Computed values

TiNi4Al5 [P4/mmm, tetragonal] was studied in r²SCAN+rVV10 (remark: doubtful: it includes the strain energy of another functional's geometry), where its ΔHf equals -0.6 eV atom⁻¹. Within r²SCAN, the (11-20) surface of Cr2Mn [P-3m1] (9.8 Å film) is found to have an E_vac − EF of 5.0 eV. Within rMS-RPBEl, substitutional Ag on the Ti site (6-fold site) in Ti2Ni [Fd-3m, cubic] (1 out of 16) is found to have an electronic density of states near the Fermi level (within about 0.4 eV) of 1.282 states/eV per atom. Within LDA, Ca3Mg6Sb2PAs3 [P31m, trigonal] is found to have an effective mass of electrons of 0.33 mₑ. Within GGA-PBEsol, the (11-20) facet of barium hexafluorotitanate [R-3m, rhombohedral] (14.8 Å thin film) is found to have an electron affinity χ of 4.5 eV. LaYAsSb [R3m, rhombohedral] was studied in r²SCAN-L (remark: doubtful: it includes the strain energy of another functional's geometry), where its ΔHf equals -1.5 eV atom⁻¹. Substitutional Ga on the Zn site in Mg5ZnO6 [P4/mmm, tetragonal] (1 out of 4) was studied in r²SCAN, where its a equals 2.991 Å, its c-axis lattice parameter equals 12.71 Å, its mean distance between the dopant and its 6 nearest neighbours equals 2.072 Å and its relative change in volume per atom equals 1.149 %. Within GGA-PBEsol, ScHfZrTi5 [Amm2, orthorhombic] is found to have a computed band gap of 0.0 eV.